DFT results

[r²SCAN+rVV10 shifted to the HSE06 gap] C₁₃H₂₃ClO (space group P2₁): 589 nm refractive index for polarization 19° off the c-axis = 1.62, refractive index along the b axis at 589 nm = 1.62, n(589 nm) at 14° from the a axis = 1.66
[r²SCAN+rVV10 shifted to the HSE06 gap] potassium tin chloride (KSn₂Cl₅) (space group I4/mcm): ordinary refractive index at 589 nm = 2.19, real part of the refractive index for E ∥ c at 589 nm = 2.09
[r²SCAN+rVV10 shifted to the HSE06 gap] C₁₈H₂₀N₂NiO₄ (space group P-1): refractive index at 589 nm in a direction 30° from the b axis = 1.56, 589 nm refractive index for polarization 32° off the c-axis = 1.93, n(589 nm) at 37° from the a axis = 2.19
[r²SCAN shifted to the HSE06 gap + spin-orbit coupling] lithium calcium bismuth chloride (LiCaBiCl₆) (space group P-31c): ordinary refractive index at 589 nm = 2.03, real part of the refractive index for E ∥ c at 589 nm = 1.99
[r²SCAN shifted to the HSE06 gap + spin-orbit coupling] potassium bismuth vanadium oxide (K₃Bi₂V₃O₁₂) (space group C2/c): n(589 nm) at 46° from the a axis = 2.06, refractive index along the b axis at 589 nm = 2.10, 589 nm refractive index for polarization 22° off the c-axis = 2.10
[r²SCAN shifted to the HSE06 gap + spin-orbit coupling] CsUO3F (space group P21/m): 589 nm refractive index for polarization 51° off the c-axis = 1.80, n(589 nm) at 30° from the a axis = 1.90, refractive index along the b axis at 589 nm = 1.92
[r²SCAN shifted to the HSE06 gap] Li₂CoGeS₄ (space group Pc): refractive index n for 589 nm light polarised normal to (001) = 2.22, n_a(589 nm) = 2.24, refractive index along the b axis at 589 nm = 2.26
[r²SCAN shifted to the HSE06 gap + spin-orbit coupling] BaCdPoO (space group P6₃mc): ordinary refractive index at 589 nm = 2.74, real part of the refractive index for E ∥ c at 589 nm = 2.59